Computed values

When Ge_As (next to 4 Ga) in Ga₅Al₃N₆As₂ (P3m1) (sublattice concentration 1/6) is calculated with DFT (LDA) (remark: doubtful: it includes the strain energy of another functional's geometry), the substitution energy is 0.0 eV.